1. triclinic NbZnLaBaO6 (space group No. 1), F_O (site 3 of 6), 1 in 24: PBEsol theoretical largest energy gap near the Fermi level 3.032 eV, theoretical ε(lowest unoccupied) − ε(highest occupied) 0.047 eV
2. orthorhombic TlK (space group No. 64): ωB97X theoretical largest energy gap near the Fermi level 4.141 eV, theoretical ε(lowest unoccupied) − ε(highest occupied) 4.141 eV
3. monoclinic GaIn5P3As3 (space group No. 8): LC-ωPBE theoretical largest energy gap near the Fermi level 5.688 eV, theoretical ε(lowest unoccupied) − ε(highest occupied) 5.688 eV
4. monoclinic GeS2O8 (space group No. 12), P_O (site 2 of 3), 1 in 24: HSE06+D3(BJ) theoretical largest energy gap near the Fermi level 2.247 eV, theoretical ε(lowest unoccupied) − ε(highest occupied) 1.857 eV, cell spin magnetic moment 1 μB, largest local magnetic moment (spin contribution) 0.330 μB